Computed values

BeZnGe2N4 [I-4] by r2SCAN (remark: without LO-TO splitting) -> highest phonon wavenumber at q = 0 (without LO–TO splitting) 765 cm⁻¹
BaSr3Co2Pd2N2 [Fmmm], +1% biaxial strain in the (010) plane, other dimensions held by SCAN+rVV10 -> electronic density of states near the Fermi level (within about 0.2 eV) 0.398 states/eV per atom
ZnGa2GeN4 [I-42m] by PBEsol -> lowest optical phonon frequency at Γ (imaginary shown as negative) 176.1 cm⁻¹, mean phonon thermal conductivity κ_ph at a temperature of 300 K 83.72 W/m-K, κ_L perpendicular to c at 300 K 81.91 W/m-K, phonon thermal conductivity along the c-axis at 300 K 87.34 W/m-K, average κ_L at 300 K (isotopically pure) 93.24 W/m-K
W-Co compound WCo8 [I4/mmm] by PET-OMat-S (machine-learned potential) -> lowest optical phonon frequency at Γ (imaginary shown as negative) 128.8 cm⁻¹